Computed values

Compound  Case  Method  Remark  Shortest bond from adsorbate Cl to surface Mo [Å]  Longest Si-H bond length within the adsorbate [Å]  Si-Cl bond length within the adsorbate [Å]
SiH₃Cl adsorbed on Mo-precovered (17.7 nm⁻²) Si-terminated Mo₃Si(110)  1.35 nm² cell  rev-vdW-DF2  an adsorbed state may be short-lived; it may split as it lands  2.54  1.49  2.15